Calculated properties

Compound, Symmetry, Theory, Result
Y2Co3Ga9, "Cmcm, #63", DFT (r2SCAN), mean Bader basin volume (Y) 14.8 Å³; mean Bader basin volume (Co) 14.3 Å³; mean Bader basin volume (Ga) 15.9 Å³
BaNb2O6, "Pmma, #51", DFT (r2SCAN), electron effective mass 0.69 electron masses
Pd8Cu2Sb, C2/m, DFT (r2SCAN), colour CIELAB (L*) 82; colour CIELAB (a*) 0.00; colour CIELAB (b*) 4; colour CIELAB (C*) 4
RbPtPaTe3, "Cmcm, #63", r²SCAN+rVV10, electron density of states mass 19 m_e; effective density of conduction states at 300 K 2.1e+21 per cm³; distance to the next conduction band 0.00 eV; hole mass 1.3 m_e; hole density of states mass 3.1 m_e; effective density of valence states at 300 K 1.4e+20 per cm³